Computed values

When an ordered monolayer of the thiol C4H10S (R-SH → RS* + ½ H2, R = butyl) on bare Cu(100) (3.94 molecules per nm², 1 per cell) is calculated with optB88-vdW on rev-vdW-DF2 geometries (remark: not checked against measurements; without the metal adatoms that real thiolates bind), the grafting energy per molecule from the vapour onto the ungrafted surface (favourable when negative) is -1.79 eV.
When the gas-phase DEA channel CH3CHF2 + e⁻ → CHF2CH2⁻ (as loosely bound fragments) + H (parent molecule: 1,1-difluoroethane) is calculated with PBE0-D3(BJ)//ωB97X-D3(BJ) (remark: not checked against measurements), the thermochemical onset at 0 K is 2.60 eV.
We ran HSE06 hybrid DFT on an oxygen–silicon divacancy (Vac(O)–Vac(Si)) in Si2N2O (Cmc21) (charge -1, spin 1/2, about C1 symmetry, nucleus: Si with 3 N at 1.63 to 1.78 Å and 1 O at 1.67 Å, 4.45 Å from the atom with the most spin) (remark: the isotropic part lacks core polarization) and found that its isotropic ²⁹Si hyperfine parameter A_iso is -8.93 MHz and its anisotropic ²⁹Si hyperfine constant b (A∥ = a + 2b) is -1.20 MHz.
When the reaction SiF2I* → SiF2* + I* on Si-terminated TaSi2(10-12) is calculated with rev-vdW-DF2, the breaking Si-I bond distance at the TS is 3.58 angstrom, the transition-state imaginary-mode wavenumber with immobile slab atoms, sign dropped is 32 1/cm, the net atomic Bader charges summed over the adsorbate in the transition state is -0.52 e and the ΔZPE‡ (forward) is -0.01 eV.
We ran HISS on an interstitial As atom (As(i)) in diamond cubic Si (Fd-3m) (total spin moment of 0 μB in the +3 charge state and 1 μB in the +2 charge state) (remark: the same atoms are lower as another defect; it has rearranged away from the named sites; one charge is never the lowest (negative U); one vibration describes it poorly; such values missed their lab check) and found that its mean number of phonons emitted (Huang–Rhys factor) on relaxing in charge state +3 from the charge +2 geometry is 38, its effective mode energy in charge state +3, one-dimensional +3/+2 configuration coordinate is 29 meV, its mean number of phonons emitted (Huang–Rhys factor) on relaxing in charge state +2 from the charge +3 geometry is 7.0 and its effective mode energy in charge state +2, one-dimensional +3/+2 configuration coordinate is 17 meV.
We ran RPBE//rev-vdW-DF2 on MoH2Cp2 adsorbed on Mo(110) precovered with 11.4 O per nm² (slab cell with a surface area of 1.75 nm²) (remark: the same calculation in rev-vdW-DF2 missed its lab check on clean surfaces; the layer has a lower arrangement that the search missed) and found that its adsorption energy, with more negative values meaning stronger binding is 0.61 eV.
We ran HSE06 (partly with r²SCAN force constants) + T-matrix and Boltzmann transport on H on C's site in C (Fd-3m) (neutral, 1 unpaired electron, H relaxed off the site, 1e20 defects/cm³) (remark: the same calculation in r2SCAN missed its lab check; leaves out scattering by the defect's spin or reorientation; from a small supercell, whose images affect the defect strongly) and found that its κL (300 K, defect mass perturbation only) is 1850 W/mK and its phonon thermal conductivity at 300 K with defect-induced force-constant changes but no mass difference is 698 W/mK.
We ran harmonic transition-state theory on rev-vdW-DF2 on the step Ti(CH3)2Cl2* + H* → Ti(CH3)Cl2* + CH4* on the Al-terminated γ-TiAl(110) surface (remark: this method missed its lab check on barriers) and found that its log10 of the site-normalized forward rate constant in s⁻¹ at unit coverages, 200 °C is -2.2, its log10 of the site-normalized forward rate constant in s⁻¹ at unit coverages, 300 °C is 0.5, its log10 of the site-normalized forward rate constant in s⁻¹ at unit coverages, 400 °C is 2.4 and its log₁₀(k_−1/s⁻¹), reverse step, per site with θ = 1 for each reacting adsorbate, T = 300 °C is -0.1.
When the gas-phase dissociation FeCp(SiH3)(CO) → FeCp(SiH3) + CO is calculated with r²SCAN-D4//ωB97X-D3(BJ) (remark: not checked against measurements), the BDE(0 K) is 1.81 eV.
We ran rev-vdW-DF2 on CH3NCH adsorbate on Ru/Si-terminated RuSi(110) in the CsCl structure and found that its q_ads (Bader) is -0.27 e, its ΔWF on adsorption, 0.97 nm² per adsorbate is -0.77 eV and its highest adsorbate normal-mode frequency (harmonic approximation) is 3002 1/cm.
When V3B2 (P4/mbm) (r2SCAN-relaxed structure) is calculated with r2SCAN meta-GGA, the ρ₀λ product along a (constant mean free path approximation) is 16.9 ×10⁻¹⁶ Ω m², the ρ₀λ product along c (constant mean free path approximation) is 10.0 ×10⁻¹⁶ Ω m² and the constant-mean-free-path ρλ (harmonic mean over the three principal axes) is 13.8 ×10⁻¹⁶ Ω m².
When an O vacancy near the interface of SiO2 on a Si0.75Ge0.25(001) layer strained to the Si lattice (0.9 Å into the Si0.75Ge0.25 from interface 1, total charge 0, reaction: Si-Si + H2 → Si-H + H-Si) is calculated with HISS (remark: one path at one site in one model; not checked against measurements), the activation energy for the reverse reaction, Ea,r is 2.33 eV.
We ran HSE06 on r²SCAN geometries on an In atom (bonded to 4 O; to 5 O without the defect; 2.51 Å from the defect) at an O vacancy holding one H (charge +1; as H on metal; the missing O was bonded to 2 In and 1 Zn; nearest metals In at 2.1 Å, Zn at 2.5 Å, In at 2.6 Å, Zn at 2.9 Å and Zn at 3.7 Å) in amorphous InGaZnO4 of low density (4.75 g/cm³) (remark: such values missed their lab check, which had only other elements; a learned potential made the glass) and found that its ¹¹⁵In quadrupolar coupling constant C_Q is -356 MHz.
We ran binary-encounter-Bethe (BEB) theory on Hartree-Fock orbitals with an ωB97M-V threshold on gaseous Ir(C5Me5)(C2H4) (name: (ethylene)(pentamethylcyclopentadienyl)iridium) (remark: not checked against measurements; Hartree-Fock's electronic state may differ from DFT's) and found that its Maxwellian-averaged ionization rate coefficient at an electron temperature of 2 eV is 1.9e-15 m³/s, its Maxwellian-averaged ionization rate coefficient at an electron temperature of 3 eV is 1.1e-14 m³/s, its Maxwellian-averaged ionization rate coefficient at an electron temperature of 5 eV is 5.5e-14 m³/s and its Maxwellian-averaged ionization rate coefficient at an electron temperature of 10 eV is 2.6e-13 m³/s.
When B on C's site next to a vacancy of Si in 4H-SiC (P63mc) (4H polytype, charge -3, on the Si site with 4 C at 1.88 to 1.89 Å and the C site with 4 Si at 1.88 to 1.90 Å) is calculated with r2SCAN meta-GGA (remark: such values missed their lab check; the frozen core may make Si's shifts 10 to 20% too large), the ΔEB(Si 2p) relative to the perfect crystal (initial state, mean of 3 atoms 2.4 Å from the defect centre) is -1.59 eV, the Si 2p BE(defective) − BE(pristine), initial state only, 4-atom mean for the lower-valued of 2 kinds of site at 3.2 Å from the defect centre is -1.52 eV, the initial-state ΔEB(Si 2p) w.r.t. perfect crystal (avg. of 2 atoms at r = 3.2 Å from defect center, higher-valued of 2 site types at this r) is -1.45 eV and the ΔEB(Si 2p) relative to the perfect crystal (initial state, mean of 3 atoms 3.8 Å from the defect centre) is -1.37 eV.
We ran PBEsol ΔSCF on r²SCAN+rVV10 geometries on a surface Zr atom (bonded to 6 O, and to O of the adsorbate; 1.2 Å below the adsorbate-free surface's top heavy atom) beside reacted EtCOOH (split into C3H5O2 (on Zr) and H (on O)) on hydroxylated (-111) face of monoclinic-phase ZrO2 bearing 4.5 bridging OH groups per square nanometer (θ = 0.75 nm⁻²) (remark: its lab check passed, but had no case like this; its calibration, in a metal, may not carry over; other products may be lower; less sure for a transition metal in a compound) and found that its EB(Zr 3d5/2) (adsorbate-free surface E_vac = 0, calibrated to one experimental line) is 186.09 eV.